Simulation summary

compound; space group; theory; result; measured
Ti2BaTeO8; #12; r²SCAN; "Ti–O nearest-neighbor distance 1.69 Å; Te–O nearest-neighbor distance 1.89 Å; Ba–O nearest-neighbor distance 2.78 Å"; -
SnHgEuS4; #40; r²SCAN+rVV10; magnitude of the Eu spin magnetic moment with spin-orbit coupling 6.77 μ_B; -
NdNiGa2; Cmmm; r²SCAN; "reflectance at 450 nm 38 %; reflectance at 550 nm 44 %; reflectance at 633 nm 49 %; reflectance at 650 nm 51 %"; -
Ga2ZnHf; #123; r²SCAN; computed Eg (with SOC) 0.00 eV; -
PdCuLiCl6; #102; r²SCAN; mh (∥ ab) 3.1 mₑ; -
OsTaZr; #74; r²SCAN; ρλ product along the least favorable axis 18.2 ×10⁻¹⁶ Ω m²; -
Pu2CrK3S6; #12; r²SCAN; μ_0M_s 0.50 T; -
Ba2LuO3Br; P4/nmm; HSE06; "computed minimum direct band gap 4.88 eV; computed Eg (with SOC) 4.79 eV; computed Eg^dir (with SOC) 4.79 eV"; -
NaRaY(BO3)2; R-3; r²SCAN; "principal EFG component Vzz at the Na site 2.29 ×10²¹ V/m²; sodium electric field gradient (EFG) asymmetry parameter 0.00; size of the Na NMR quadrupolar coupling CQ 5.75 MHz; highest Na NQR frequency 2.87 MHz; principal EFG component Vzz at the Ra site 23.8 ×10²¹ V/m²; radium electric field gradient (EFG) asymmetry parameter 0.00"; -
Zr2ON2; #1; r²SCAN shifted to the HSE06 gap; "static index of refraction (electronic only) 2.57; clamped-ion dielectric permittivity ε(∞) 6.59; refractive index at a wavelength of 589 nm 2.70; optical anisotropy Δn in the long-wavelength limit 0.039; birefringence at 589 nm 0.048; Abbe number (νd) 16"; -
Pd2Ca5Ge; #140; r²SCAN; "principal EFG component Vzz at the Pd site -7.51 ×10²¹ V/m²; palladium electric field gradient (EFG) asymmetry parameter 0.14; size of the Pd NMR quadrupolar coupling CQ 120 MHz; highest Pd NQR frequency 35.8 MHz; principal EFG component Vzz at the Ge site 1.93 ×10²¹ V/m²; germanium electric field gradient (EFG) asymmetry parameter 0.00"; -
Ir4RuCr3; #51; r²SCAN; mean atomic volume 13.6 Å³/atom; -
ZnBi2O5; #61; r²SCAN; "Zn–O nearest-neighbor distance 1.95 Å; Bi–O nearest-neighbor distance 2.07 Å"; -
LaIr2Ge2; P4/nmm; r²SCAN; "principal EFG component Vzz at the La site 4.06 ×10²¹ V/m²; lanthanum electric field gradient (EFG) asymmetry parameter 0.00; size of the La NMR quadrupolar coupling CQ 20.2 MHz; highest La NQR frequency 4.33 MHz"; -
CoNi3As2; Ibam; r²SCAN; "principal EFG component Vzz at the Co site 0.45 ×10²¹ V/m²; cobalt electric field gradient (EFG) asymmetry parameter 0.90; size of the Co NMR quadrupolar coupling CQ 4.52 MHz; highest Co NQR frequency 0.884 MHz; principal EFG component Vzz at the As site -8.55 ×10²¹ V/m²; arsenic electric field gradient (EFG) asymmetry parameter 0.13"; -
AlPt3Hf; #12; r²SCAN; E_f -1.07 eV atom⁻¹; -
VLa2CaO6; #14; r²SCAN+U shifted to the HSE06 gap; "index of refraction at 589 nm for light polarized 49° from the c-axis 2.09; refractive index nb at 589 nm 2.15; refractive index n at 15° from [100] (λ = 589 nm) 2.19"; -
In2PtLa; #63; r²SCAN; "average La Bader charge 1.48 e; average Pt Bader charge -1.57 e; average In Bader charge 0.05 e"; -
V15Mn; Cmmm; r²SCAN; "number of 3d electrons per vanadium atom in filled states 4.0; occupied V 3d band centre relative to EF -1.39 eV; number of 3d electrons per manganese atom in filled states 5.9; occupied Mn 3d band centre relative to EF -1.96 eV"; -
ZnPd14Hf; #123; r²SCAN; Fermi-level density of states 0.88 per eV per atom; -
Rh2RuScB; #123; r²SCAN; "L* 77; a* (CIELAB colour) 0.00; colour coordinate b* -6; CIELAB chroma C* 6"; -
GaZn3Au4La2; #115; r²SCAN; "width of the hyperbolic frequency range 0.00 eV; interband ε2 averaged over 800–2500 nm 50"; -
CuTmSrSe3; #63; r²SCAN; "electron effective mass along a 0.33 mₑ; electron effective mass along [010] 0.89 mₑ; electron mass parallel to the c-axis 0.97 mₑ"; -
C4H6S3; P21/c; r²SCAN+rVV10; valence-band separation Ev1 − Ev2 0.00 eV; -
Sn2US4; #55; r²SCAN+rVV10; E_f -1.01 eV atom⁻¹; -
TaSeS; #160; HSE06; computed band-gap energy 0.00 eV; TaSeS (1T, P-3m1): band gap = 0 eV (a metal, no gap)
Ir6TiZr5; #12; r²SCAN; "Fermi-level DOS including spin-orbit effects 0.35 per eV per atom; cohesive energy with SOC 6.88 eV atom⁻¹"; -
Na2BaAl4Si4O16; Iba2; r²SCAN; "electron DOS mass mde 0.48 mₑ; effective DOS Nc (T = 300 K) 8.4e+18 cm⁻³; energy difference between the first and second conduction bands 1.85 eV; hole eff. mass 11 mₑ; valence band DOS mass 8.7 mₑ; effective density of states for holes at T = 300 K 6.4e+20 cm⁻³"; -
Co3Ni; P4/mmm; r²SCAN; "bare intraband plasma frequency ħω_p 7.29 eV; minimum principal-axis bare plasma energy ħω_p,min 7.14 eV; lowest bulk plasmon energy 11.91 eV; quasi-static Q_LSPR (−ε1/ε2) at 633 nm 0.55; fraction of incident sunlight absorbed by an opaque specimen 28 %; daylight transmission at 10 nm thickness 22 %"; -
rubidium hydroxide (RbOH); #11; r²SCAN; "me* at 11° from c 0.43 mₑ; electron effective mass along [010] 0.45 mₑ; effective electron mass at 11° to the a* axis 0.47 mₑ"; -
PtNiZr2; #38; r²SCAN; "modulus of rigidity 50.0 GPa; Young modulus 136 GPa; Poisson's ratio ν 0.36; calculated density 10.1 g/cm^3; bulk modulus B 163 GPa; universal anisotropic index 1.7"; -
NbNiGa; F-43m; r²SCAN; "number of 4d electrons per niobium atom in filled states 4.2; band center ε_4d − E_VBM of occupied Nb states -2.36 eV; number of 3d electrons per nickel atom in filled states 8.7; band center ε_3d − E_VBM of occupied Ni states -2.76 eV; number of 4s electrons per gallium atom in filled states 1.1; band center ε_4s − E_VBM of occupied Ga states -6.92 eV"; -